Simulation summary

HfSiO4 in I41/amd, Si on Hf's site next to Ti on Hf's site, charge +1, spin 1/2, about C1 symmetry, nucleus: O with 2 Si at 1.65 to 1.72 Å, 2.68 Å from the atom with the most spin by r²SCAN on HSE06 geometries → e²qQ/h for ¹⁷O -6.82 MHz, spin-up minus spin-down electron count in the atom's Voronoi cell 0.045 electrons
monoclinic hafnium oxide, complex formed by S on the O site and an interstitial F atom, charge 0, spin 1/2, on the O site with 3 Hf at a mean 2.08 Å, about C1 symmetry, nucleus: O with 4 Hf at 2.16 to 2.31 Å, 2.94 Å from the atom with the most spin by r²SCAN on HSE06 geometries (remark: this charge is never the stable one; the sign means little, as η is near 1) → e²qQ/h for ¹⁷O 0.70 MHz
α-alumina, complex formed by Ga on the Al site and an O vacancy, charge +1, spin 1/2, about C1 symmetry, nucleus: O with 3 Al at 1.83 to 1.98 Å and 1 Ga at 2.05 Å, 2.05 Å from the atom with the most spin by r²SCAN on HSE06 geometries (remark: this charge is never the stable one) → e²qQ/h for ¹⁷O 2.81 MHz, spin-up minus spin-down electron count in the atom's Voronoi cell 0.050 electrons
monoclinic zirconia in P21/c, monoclinic, complex formed by La on the Zr site and Nb on the Zr site, charge -1, spin 1/2, about C1 symmetry, nucleus: O with 1 Nb at 2.04 Å and 2 Zr at 2.10 to 2.14 Å, 2.04 Å from the atom with the most spin by r²SCAN on HSE06 geometries → e²qQ/h for ¹⁷O -1.56 MHz, spin-up minus spin-down electron count in the atom's Voronoi cell 0.030 electrons
zircon-type ZrSiO4, complex formed by N on the O site and N on the O site, charge -1, spin 1/2, about C1 symmetry, nucleus: O with 1 Si at 1.62 Å and 2 Zr at 2.21 to 2.24 Å, 2.87 Å from the atom with the most spin by HSE06 (remark: this charge is never the stable one; the sign means little, as η is near 1) → e²qQ/h for ¹⁷O 2.59 MHz, electric field gradient asymmetry parameter 0.93
alpha-quartz silica in P3221, trigonal, complex formed by Ga on the Si site and S on the O site, charge 0, spin 1/2, about C1 symmetry, nucleus: O with 2 Si at 1.61 to 1.62 Å, 3.07 Å from the atom with the most spin by r²SCAN on HSE06 geometries → e²qQ/h for ¹⁷O -5.28 MHz, spin-up minus spin-down electron count in the atom's Voronoi cell 0.011 electrons
rutile titanium dioxide, Ir on the Ti site, charge +1, spin 1, about D2h symmetry, nucleus: O with 3 Ti at 1.94 to 1.98 Å, 3.56 Å from the atom with the most spin, mean of 4 alike by r²SCAN on HSE06 geometries → e²qQ/h for ¹⁷O 1.43 MHz, spin-up minus spin-down electron count in the atom's Voronoi cell 0.008 electrons
ordered Hf0.5Zr0.5O2 in Pc, monoclinic, complex formed by Ga on the Hf site and La on the Zr site, polar orthorhombic phase, Hf and Zr in alternate (001) planes, charge -1, spin 1/2, about C1 symmetry, nucleus: O with 1 Ga at 1.93 Å, 1 Zr at 2.10 Å, 1 O at 2.13 Å and 1 La at 2.43 Å, 2.13 Å from the atom with the most spin by r²SCAN on HSE06 geometries (remark: this charge is never the stable one; the sign means little, as η is near 1) → e²qQ/h for ¹⁷O -5.78 MHz